Zr4NiSi (space group P4/mcc) by r2SCAN meta-GGA => plasma frequency ωp 2.16 eV, √⟨v_F²⟩ 2.28 ×10⁵ m/s, resistivity–mean free path product (ρλ) 26.9 ×10⁻¹⁶ Ω m², minimum plasma frequency 1.81 eV, maximum plasma frequency 2.72 eV, ρλ product along the best axis 19.4 ×10⁻¹⁶ Ω m²
Nb5GaP2 (space group I4/mcm) by r2SCAN meta-GGA => plasma frequency ωp 3.95 eV, √⟨v_F²⟩ 4.47 ×10⁵ m/s, resistivity–mean free path product (ρλ) 15.1 ×10⁻¹⁶ Ω m², minimum plasma frequency 3.86 eV, maximum plasma frequency 4.14 eV, ρλ product along the best axis 14.0 ×10⁻¹⁶ Ω m²
RaCeMn2O5 (space group P4/mmm) by r2SCAN+U => plasma frequency ωp 2.07 eV, √⟨v_F²⟩ 2.42 ×10⁵ m/s, resistivity–mean free path product (ρλ) 41.8 ×10⁻¹⁶ Ω m², minimum plasma frequency 0.04 eV, maximum plasma frequency 2.54 eV, ρλ product along the best axis 27.9 ×10⁻¹⁶ Ω m²
MgRhPd6 (space group P4/mmm) by r2SCAN meta-GGA => plasma frequency ωp 4.55 eV, √⟨v_F²⟩ 3.68 ×10⁵ m/s, resistivity–mean free path product (ρλ) 11.2 ×10⁻¹⁶ Ω m², minimum plasma frequency 3.74 eV, maximum plasma frequency 4.91 eV, ρλ product along the best axis 9.56 ×10⁻¹⁶ Ω m²
CrSnSe3 (space group P21/m) by r2SCAN+rVV10 => plasma frequency ωp 1.03 eV, √⟨v_F²⟩ 2.35 ×10⁵ m/s, resistivity–mean free path product (ρλ) 114 ×10⁻¹⁶ Ω m², minimum plasma frequency 0.78 eV, maximum plasma frequency 1.19 eV, ρλ product along the best axis 85.6 ×10⁻¹⁶ Ω m²
Pd5Au4Zn (space group P4/mmm) by r2SCAN meta-GGA => plasma frequency ωp 6.17 eV, √⟨v_F²⟩ 7.77 ×10⁵ m/s, resistivity–mean free path product (ρλ) 11.1 ×10⁻¹⁶ Ω m², minimum plasma frequency 5.47 eV, maximum plasma frequency 6.49 eV, ρλ product along the best axis 9.53 ×10⁻¹⁶ Ω m²
TmAuGe (space group P63mc) by r2SCAN meta-GGA => plasma frequency ωp 1.20 eV, √⟨v_F²⟩ 3.22 ×10⁵ m/s, resistivity–mean free path product (ρλ) 151 ×10⁻¹⁶ Ω m², minimum plasma frequency 0.86 eV, maximum plasma frequency 1.34 eV, ρλ product along the best axis 126 ×10⁻¹⁶ Ω m²
Nb5Co (space group Cmmm) by r2SCAN meta-GGA => plasma frequency ωp 5.74 eV, √⟨v_F²⟩ 4.91 ×10⁵ m/s, resistivity–mean free path product (ρλ) 7.99 ×10⁻¹⁶ Ω m², minimum plasma frequency 5.23 eV, maximum plasma frequency 6.50 eV, ρλ product along the best axis 6.32 ×10⁻¹⁶ Ω m²
Ag3As (space group I4/mmm) by r2SCAN meta-GGA => plasma frequency ωp 4.74 eV, √⟨v_F²⟩ 7.71 ×10⁵ m/s, resistivity–mean free path product (ρλ) 17.6 ×10⁻¹⁶ Ω m², minimum plasma frequency 4.71 eV, maximum plasma frequency 4.75 eV, ρλ product along the best axis 17.2 ×10⁻¹⁶ Ω m²
RuPt (space group R-3m) by r2SCAN meta-GGA => plasma frequency ωp 7.74 eV, √⟨v_F²⟩ 6.21 ×10⁵ m/s, resistivity–mean free path product (ρλ) 5.37 ×10⁻¹⁶ Ω m², minimum plasma frequency 4.86 eV, maximum plasma frequency 8.83 eV, ρλ product along the best axis 4.09 ×10⁻¹⁶ Ω m²
NiPtAu2 (space group P4mm) by r2SCAN meta-GGA => plasma frequency ωp 4.50 eV, √⟨v_F²⟩ 4.20 ×10⁵ m/s, resistivity–mean free path product (ρλ) 11.9 ×10⁻¹⁶ Ω m², minimum plasma frequency 3.39 eV, maximum plasma frequency 4.97 eV, ρλ product along the best axis 9.55 ×10⁻¹⁶ Ω m²
Mg2SnN (space group P63/mmc) by r2SCAN meta-GGA => plasma frequency ωp 6.11 eV, √⟨v_F²⟩ 9.80 ×10⁵ m/s, resistivity–mean free path product (ρλ) 15.4 ×10⁻¹⁶ Ω m², minimum plasma frequency 1.88 eV, maximum plasma frequency 7.37 eV, ρλ product along the best axis 11.2 ×10⁻¹⁶ Ω m²
NbRuRhGa (space group F-43m) by r2SCAN meta-GGA => plasma frequency ωp 2.93 eV, √⟨v_F²⟩ 2.78 ×10⁵ m/s, resistivity–mean free path product (ρλ) 17.6 ×10⁻¹⁶ Ω m², spin polarization of the current 63 %
Sr2Cu4InGe3 (space group P-4m2) by r2SCAN meta-GGA => plasma frequency ωp 5.22 eV, √⟨v_F²⟩ 7.04 ×10⁵ m/s, resistivity–mean free path product (ρλ) 13.2 ×10⁻¹⁶ Ω m², minimum plasma frequency 4.46 eV, maximum plasma frequency 5.56 eV, ρλ product along the best axis 11.6 ×10⁻¹⁶ Ω m²
Y3Ru4Si12 (space group Cmce) by r2SCAN meta-GGA => plasma frequency ωp 1.82 eV, √⟨v_F²⟩ 3.19 ×10⁵ m/s, resistivity–mean free path product (ρλ) 51.5 ×10⁻¹⁶ Ω m², minimum plasma frequency 1.77 eV, maximum plasma frequency 1.85 eV, ρλ product along the best axis 50.7 ×10⁻¹⁶ Ω m²
Mg2Pd2Pt4B (space group I4/mmm) by r2SCAN meta-GGA => plasma frequency ωp 3.89 eV, √⟨v_F²⟩ 4.71 ×10⁵ m/s, resistivity–mean free path product (ρλ) 17.7 ×10⁻¹⁶ Ω m², minimum plasma frequency 3.61 eV, maximum plasma frequency 4.02 eV, ρλ product along the best axis 16.9 ×10⁻¹⁶ Ω m²